We ran DFT-r2SCAN on Ga at an Ta site in a-TaB₂ (mean value over the sites sampled) (remark: not checked against measurements; a learned potential made the glass; only 1 site gave a value; sites were chosen for an easy hop of the host's atom) and found that its activation energy of the vacancy hop relative to Ta's own (barrier difference less binding) is -2.11 eV.